Task: estimate the r2SCAN+rVV10 result for orthorhombic SnBa2CsS4 (Cmcm, No. 63).
Answer: tin 5p occupation number per atom 2.1, sulfur 3p occupation number per atom 5.1 and S 3p-band center vs. EF (occupied states) -2.77 eV

Task: estimate the r²SCAN result for tetragonal Ga5Mn2 (P4/mbm, No. 127).
Answer: d ln μ/d ln V of the magnetic moment μ 1.63 and bulk modulus B 82.3 GPa

Task: estimate the r²SCAN result for tetragonal Al2RuNi (P4/mmm, No. 123).
Answer: color coordinate L* 78, CIE a* 0.00, CIE b* 8 and CIELAB chroma 8

Task: estimate the r2SCAN+U result for Tutton salt Tl2Mn(SeO4)2·6H2O.
Answer: ratio of bulk to shear moduli (K/G) 3.07, compressional wave velocity 3.00 km s⁻¹, transverse sound velocity 1.43 km s⁻¹, average sound speed v_avg 1.61 km s⁻¹, Debye temperature θD 211 K and minimum lattice thermal conductivity 0.63 W/m-K

Q: What does r²SCAN give for BaCaMgIn (F-43m)?
A: The color coordinate L* is 83, the CIE a* is -6, the CIE b* is 1 and the CIELAB chroma is 6.

Task: estimate the r2SCAN+U+rVV10 result for rhombohedral PdCo2CsBr8 (R-3, No. 148).
Answer: formation energy -0.75 eV per atom

Task: estimate the r²SCAN result for tetragonal Nb2ScYGe2 (P4mm, No. 99).
Answer: absorption cross section per unit volume of a small sphere in water from 400 to 700 nm 12 μm²/μm³ and absorption cross section per unit volume of a small sphere in water from 700 to 1350 nm 4.8 μm²/μm³

Task: estimate the r2SCAN+U result for orthorhombic Fe2CoCeO6 (Pnn2, No. 34).
Answer: saturation magnetisation μ_0M_s 0.29 T